Hf2NaCl6 in P-31m was studied in DFT (PBEsol), where its cell volume per atom equals 24 Å³/atom. Al8AsP3Sb4 in C2 was studied in PET-OMAD-S (machine-learned potential), where its ΔHf equals -0.3 eV per atom. Within DFT (PBEsol), KAuO2 (potassium aurate(III)) in Cmcm is found to have a crystallographic density Dx of 5.784 g/cm3, a mean NN distance of 2.181 Å, a lattice constant a of 4.277 Å, a b-axis length of 11.89 Å, a unit-cell parameter c of 6.052 Å and a mean distance between the potassium site and the 6 closest atoms of 2.765 Å. In the lab, KAuO2 (Pmmm) shows a density of 7.06 g/cm³ (X-ray powder diffraction). AgRbC2N2 in R-3m was studied in LAK, where its strong-absorption onset (α = 10 μm⁻¹) equals 3.905 eV, its reflectance (589 nm) equals 5.948 %, its refractive index at a wavelength of 589 nm equals 1.645, its extinction coefficient at 589 nm equals 0.000, its refractive index at a wavelength of 193 nm equals 1.632 and its extinction coefficient at 193 nm equals 0.318.